Q: What does HSE06 give for DyCoSi (P4/nmm)?
A: The average DOS within approximately ±0.2 eV of the Fermi level is 0.270 states/eV per atom, the spin polarization around the Fermi energy is 26.21 % and the largest local spin magnetic moment μ_spin is 5.116 μ_B.